Calculated properties

AgAuCd2Ga2Te6 (P1) by B3LYP → E_mix (ref. AgCdGaTe3 and AuCdGaTe3, both Cm) 0.183 meV/atom